Computed values

Calculations on the gas-phase dissociative electron attachment e⁻ + Cu(acac)(PF3) → Cu(acac) + PF3⁻ (acac: acetylacetonato) with B2GP-PLYP-D3(BJ)//ωB97X-D3(BJ) (remark: not checked against measurements) yield a thermochemical threshold E_th(0 K) of 1.93 eV.

Calculations on anatase TiO2 with 2 Al for Ti and 2 Ta for Ti in 8 formula units (lowest arrangement found, stress-free, space group C222) with HSE06 on r2SCAN+rVV10 geometries (remark: not checked against measurements) yield a calculated band gap of 4.03 eV.

With transition-state theory on rev-vdW-DF2//r2SCAN+rVV10, we obtain for HfCl4 adsorbed on a full inhibitor layer of hexanethiol (bound by HexSH → C6H13S* + ½ H2; 6.1 per nm²), less one molecule per cell, on clean tungsten (110) surface (1.48 nm² of surface per supercell) (remark: not checked against measurements; the reference layer relaxed to a lower form; with estimated vibrations) a log10(k_des/s⁻¹) for molecular desorption at 150 °C of 12.6.

Calculations on an O atom (bonded to 3 Ga at 1.85 to 1.93 Å) in amorphous gallium zinc oxide with an atomic Ga:Zn ratio of 5:1 (pristine, quenched model 1) with r²SCAN (remark: such values missed their lab check; a learned potential made the glass) yield an oxygen-17 quadrupolar coupling C_Q of 5.52 MHz and an EFG asymmetry parameter η of 0.45.

Calculations on gaseous AlC7H14N3, the monomer of Al2(C5H8N3)2(Me)4 (C5H8N3 has SMILES C1CN2CC[N-]C2=N1) (from the crystal with space group P-1, 2 formula units per primitive cell, an ordered model of a disordered crystal) with rev-vdW-DF2 yield a dipole moment of 3.97 D.

With r2SCAN (VASP), we obtain for Sn on Ru's site at the intrinsic stacking fault on (111) in Ru (Fm-3m) a Bader charge on Sn at the site closest to the fault plane of 0.6 e, a minimum Sn–Ru separation for the site nearest the fault plane of 2.726 angstrom, an off-site shift Δr(Sn) at the site closest to the fault of 0.07 angstrom, a Bader charge of Sn far from the fault of 0.6 e, a shortest nearest-neighbour distance d(Sn–Ru) at a site remote from the fault of 2.764 angstrom and an off-center displacement of Sn far from the fault of 0.00 angstrom.

Calculations on the ligand transfer Cl* + H(Me2amd) → Me2amd* + HCl (Me2amd = N,N'-dimethylacetamidinate), which hands Me2amd to a top Mg atom (originally bonded to 5 Cl) on MgCl2(10-14) (1.56 nm² cell) with r2SCAN+rVV10 (remark: this method missed its lab check on barriers; a lower path may exist; the product has a lower form; the saddle may be that of another motion) yield an effective barrier including desorption, defined as the largest rise from any state to a later state of 2.45 eV.

Calculations on a vacuum-separated ZrO₂ (101) slab containing 8 cation planes and constructed from the non-centrosymmetric orthorhombic structure (space group Pca2_1) (polar along c, each face carrying 3 × 2 F in place of 3 O per 37 Å²) with r2SCAN+rVV10 (remark: not checked against measurements; it may have no barrier to the lower form; only metastable) yield a mean metal–ligand bond distance ⟨d⟩ in metal layer 1 numbered from the positive polar face of 2.051 angstrom, a mean metal–ligand bond distance ⟨d⟩ in metal layer 2 numbered from the positive polar face of 2.155 angstrom, a mean metal–ligand bond distance ⟨d⟩ in metal layer 3 numbered from the positive polar face of 2.139 angstrom, a mean metal–ligand bond distance ⟨d⟩ in metal layer 4 numbered from the positive polar face of 2.131 angstrom, a mean metal–ligand bond distance ⟨d⟩ in metal layer 5 numbered from the positive polar face of 2.132 angstrom and a mean metal–ligand bond distance ⟨d⟩ in metal layer 6 numbered from the positive polar face of 2.160 angstrom.

Calculations on the gas-phase reaction SnMe3Br → SnMe3 + Br with a collision-limit estimate on ωB97M(2)//PBE0-D3(BJ) (remark: not checked against measurements) yield a log10(k∞,max/s⁻¹) at 200 °C of -23.4, a log10(k∞,max/s⁻¹) at 300 °C of -16.4 and a log10(k∞,max/s⁻¹) at 400 °C of -11.5.

With r²SCAN, we obtain for an O atom (bonded to 3 In and 1 Zn; 3.79 Å from the defect) at an O vacancy (charge +2; the missing O was bonded to 2 In and 1 Zn; nearest metals In at 2.1 Å, Zn at 2.2 Å, In at 2.6 Å, In at 3.3 Å and In at 3.4 Å) in amorphous In-Ga-Zn oxide (In:Ga:Zn = 10:1:1) (remark: not checked against measurements; a learned potential made the glass; without the cell's charged background, about 0.2 eV higher per unit of positive charge; with the core hole its sign may differ) an initial-state contribution to the O 1s binding energy shift from the average over O atoms in the defect-free film of -0.32 eV and an initial-state oxygen 1s core-electron binding energy minus that of the same atom without the defect of -0.02 eV.

With HSE, we obtain for a missing O atom complexed with a missing O atom in low quartz (SiO₂) (charge -1, spin 1/2, about C2 symmetry, nucleus: O with 2 Si at 1.60 to 1.68 Å, 3.83 Å from the atom with the most spin, mean of 2 alike) a p contribution to the site's PAW-sphere spin magnetisation of 0.030 electrons.

With ωB97M-V//PBE0-D3(BJ), we obtain for the gas-phase reaction Bi(OiPr)3 → Bi(OiPr)2 + OiPr (remark: not checked against measurements) a BDE at 298 K of 278.0 kJ/mol, a free energy change ΔG for the reaction at 298 K, 1 bar of 217 kJ/mol, a free energy change ΔG for the reaction at 500 K, 1 bar of 173 kJ/mol and a free energy change ΔG for the reaction at 700 K, 1 bar of 130 kJ/mol.

Calculations on an O atom (bonded to 4 In at 2.15 to 2.48 Å) in amorphous indium gallium oxide with an atomic In:Ga ratio of 1:1 (pristine, quenched model 3) with r²SCAN (remark: such values missed their lab check; a learned potential made the glass) yield an oxygen-17 quadrupolar coupling C_Q of 2.91 MHz and an EFG asymmetry parameter η of 0.44.

Calculations on CH₃CH(ads) on RhAl(110) with Al/Rh termination with optB88-vdW//rev-vdW-DF2 (remark: the same calculation in rev-vdW-DF2 missed its lab check) yield a formation energy ΔE_f with respect to gaseous CH₄ and H₂ of 1.90 eV.

Calculations on InEt3 adsorbed on hydroxylated β-Ga2O3(010), with 5.8 terminal OH and 5.8 bridging OH per nm² (coverage 0.73 per nm², intact) with ωB97M-V//r2SCAN+rVV10 (remark: not checked against measurements) yield an energy of adsorption, negative when adsorption is favorable of -1.35 eV.

Calculations on substitutional Mg in diamond cubic Si (most favourable atomic arrangement for each defect charge) with HSE (remark: the spin is unsure) yield a Fermi level above E_V at which the stable charge state changes between +1 and 0, for a hydrostatic volume change of -1.5% of 0.215 eV, a Fermi level above E_V at which the stable charge state changes between +1 and 0, for a hydrostatic volume change of +1.5% of 0.231 eV, a defect level (+1/0) above E_v with -2% biaxial strain in the (001) plane, in the energetically preferred orientation of 0.029 eV, a defect level (+1/0) above E_v with +2% biaxial strain in the (001) plane, in the energetically preferred orientation of 0.021 eV, a CTL (+1/0) from the valence band edge at -1% strain, [110] uniaxial loading, most favourable orientation of 0.119 eV and a CTL (+1/0) from the valence band edge at +1% strain, [110] uniaxial loading, most favourable orientation of 0.140 eV.

With rev-vdW-DF2, we obtain for pseudomorphic Ir/Fe(100) (remark: the same calculation in r2SCAN+rVV10 missed its lab check on wetting) a differential formation energy per atom of monolayer 1, unstrained bulk metal reference (wetting if negative) of -0.04 eV, an energy change per atom on transferring metal from its unstrained bulk to monolayer 2 of 0.33 eV, an energy change per atom on transferring metal from its unstrained bulk to monolayer 3 of -0.06 eV, a change in surface free energy from the first ML at 0 K, with the metal chemical potential set to the bulk metal of -0.07 J/m², a monolayer binding energy per adatom, relative to atoms in vacuum, for the first ML (> 0 if bound) of 7.74 eV and a first-monolayer subsurface energy relative to the surface overlayer, per atom (negative if burial is favoured) of 0.00 eV.

With optB88-vdW//rev-vdW-DF2, we obtain for CH₃CHCO(a) → CH₂CHCO(a) + H(a) on the Co(0001) facet (remark: the same calculation in rev-vdW-DF2 missed its lab check) an energy barrier for the surface reaction from the adsorbed initial state of 0.65 eV and an E_TS relative to the gas-phase reactant of -0.91 eV.

With HSE, we obtain for a threefold-coordinated Ge atom with one dangling bond and three Ge neighbours, near the interface between Al₂O₃ and Ge(001) (0.3 Å deep in Ge, interface 1, top Al₂O₃/Ge(001) interface) (remark: one site in one model) a net magnetic moment (spin only) in charge state -1 of 0.00 μB, a shortest interatomic distance from the Ge atom to a bonded neighbor, Ge, charge state -1 of 2.495 angstrom and an IAO charge of the Ge atom, charge state -1 of 0.07 e.

With rev-vdW-DF2, we obtain for the dissociation of adsorbed TiNF into adsorbed TiF and adsorbed N on the N/Ti-terminated (100) surface of TiN (remark: this method puts whole depositions too far uphill) an energy change of the surface reaction, each species adsorbed on its own of 2.81 eV.

With ωB97M-V//ωB97X-D3(BJ), we obtain for the gas-phase reaction e + AlCl(NCO) → Al(NCO) + Cl⁺ + 2e (remark: not checked against measurements) a thermochemical threshold E_th(0 K) of 15.89 eV.

With a collision-limit estimate on ωB97M-V//PBE0-D3(BJ), we obtain for the gas-phase reaction Al(nacnac)3 → Al(nacnac)2 + nacnac (nacnac: N,N'-dimethyl-2,4-pentanediiminato) (remark: not checked against measurements; the program warned about an electronic state) a log10(k∞,max/s⁻¹) at 200 °C of -16.0, a log10(k∞,max/s⁻¹) at 300 °C of -9.2 and a log10(k∞,max/s⁻¹) at 400 °C of -4.4.

With r2SCAN+rVV10, we obtain for HCHO on clean Ge(100)-p(2×2) with buckled dimers (adsorbed without dissociation, 0.78/nm²) (remark: this method missed its lab check) an energy of adsorption, negative when adsorption is favorable of -1.40 eV.

With r²SCAN, we obtain for Si on Ti's site in amorphous Ti38B25N37 (mean over sites) (remark: not checked against measurements; a learned potential made the glass) an E_sub (vs. bulk Si and bulk Ti) of 3.18 eV.